Calculated properties

an N vacancy near the interface of Si3N4 on the polar faces of Al0.25Ga0.75N (1.5 Å into the amorphous Si3N4 from interface 1, the metal face, (0001), of Al0.25Ga0.75N against Si3N4, at a site bonded to 1 Ga + 2 Si) was studied in TASK (remark: one site in one model; the defect moves or rebonds away from this site; not converged with the cell's size; the same calculation in HSE06 missed its lab check), where its +1/-1 trap level above the Al0.25Ga0.75N valence band edge equals 2.02 eV.